DFT results

[B3LYP-D4/C-PCM with no outer waters] [La(C6H5O7)(H2O)6] species in an aqueous medium, tricapped trigonal prismatic, singlet, ligand bound by 3 carboxyl O, protonated at alcohol O; ligand, in any protonation state: citrate: minimum La–O_carboxyl bond distance = 2.515 Å, longest La–O(carboxyl) bond length = 2.570 Å, d_min(La–OH2) = 2.654 Å, La–H2O bond length (max) = 2.744 Å